Task: estimate the r²SCAN result for the (102) surface of beryllium gallium tin phosphide BeGa2SnP4 (space group I-42m, #121).
Answer: ionization potential 5.52 eV

Q: What does r2SCAN+rVV10 give for cubic DyH2(111)/monoclinic La2SiO5(10-1)?
A: The shortest distance across is 2.21 Å and the interface dipole is 0.810 eV.

Task: estimate the r²SCAN result for the Hf-Ni-Ru compound Hf2NiRu (space group Fm-3m, #225).
Answer: largest atomic moment 0.49 μB, magnetisation 0.00 T, size of the spin polarisation at Fermi level 0.00 % and lead of parallel spins over the best other order -14.8 meV per magnetic atom

Task: estimate the r2SCAN+rVV10 with HSE06 band edges result for tetragonal BaTe3(001) covered by cubic LiF(100).
Answer: valence offset (film less substrate) -3.52 eV and conduction offset (film less substrate) 6.95 eV

Task: estimate the r2SCAN+rVV10 result for monolayer Sb2Te3 on Ru(10-11) (remark: the sheet didn't stay whole).
Answer: unrelaxed work of separation 3.85 J/m², spacing 1.94 Å, work function of the contact 5.07 eV and change of vacuum level on adding the sheet -0.449 eV

Q: What does r²SCAN give for GeSi2O6 (space group C2, #5)?
A: The density is 3.21 g/cm³, the energy above competing phases is 29 meV/atom and the cohesive energy is 5.95 eV/atom.

Task: estimate the r2SCAN+rVV10 with HSE06 band edges result for cubic Mg2Sn(110) covered by hexagonal BeO(11-20).
Answer: valence offset (film less substrate) -5.81 eV and conduction offset (film less substrate) 3.74 eV

Q: What does r2SCAN+rVV10 give for cubic RbF(100)/cubic Pr2O3(100)?
A: The work of separation is 1.02 J/m², the shortest distance across is 2.39 Å and the interface dipole is 0.633 eV.

Q: What does r2SCAN+rVV10 give for cubic Cs(100)/cubic NdCd(100), lattice match 2?
A: The work of separation is 0.800 J/m², the shortest distance across is 3.68 Å and the contact potential is -2.00 eV.

Task: estimate the r2SCAN+rVV10 with HSE06 band edges result for Im-3m Ta(100) on P42/mnm ZnF2(100) (remark: this method failed a lab check: a barrier's change between two metals on one substrate).
Answer: electron barrier 1.86 eV and hole barrier 4.29 eV

Task: estimate the r2SCAN+rVV10 result for orthorhombic TiGe2(111)/cubic BN(110), lattice match 3.
Answer: shortest distance across 3.07 Å and interface dipole 0.0413 eV

Task: estimate the HSE06 + spin-orbit coupling result for the In0.5Al0.3125Ga0.1875As–In0.9375Al0.0625As0.9375Sb0.0625 heterointerface on a (001) InP substrate.
Answer: electron barrier from the first layer into the second -0.395 eV, hole barrier from the first layer into the second -0.372 eV, calculated first layer's gap 1.11 eV and calculated second layer's gap 0.348 eV

Task: estimate the r2SCAN+rVV10 result for Ta4CN (space group C2/m).
Answer: net magnetic moment 0.00 μB per atom

Q: What does r²SCAN give for Ta6C5 (space group P3112)?
A: The formation energy is -0.72 eV per atom.

Q: What does r²SCAN give for the tantalum molybdenum nickel boride TaMoNiB2 (space group Imm2, #44)?
A: The shear modulus is 206 GPa and the Young's modulus is 504 GPa.

Task: estimate the r2SCAN with HSE06 band edges result for In on AlSb(001) (remark: this method failed a lab check: a barrier's change between two contacts on one III–V crystal; this method failed a lab check: a barrier's change between two nitrides or other such compounds on Si or Ge).
Answer: electron barrier 1.14 eV and hole barrier 0.432 eV